{"formula": "amorphous 3:1:1 indium-gallium-zinc oxide", "case": "In atom (with a share of the trapped electrons; neighbours O at 2.09, 2.15 and 2.17 Å; nearest metal Zn at 2.60 Å; 4.52 Å from the defect) at interstitial H (charge -1; as a hydroxyl; nearest metals Zn at 2.4 Å, In at 2.6 Å, Ga at 2.6 Å, In at 2.7 Å and In at 2.9 Å)", "xc": "HSE06 ΔSCF on r²SCAN geometries", "remark": "not checked against measurements; a learned potential made the glass; metals trap two of the electrons, and in HSE06 such forms are almost never as stable as charge +1; includes a lasting rearrangement of the glass; without the cell's charged background, about 0.2 eV higher per unit of positive charge", "core-level In 3d binding-energy shift (relative to its element's mean in the defect-free film) [eV]": -0.30}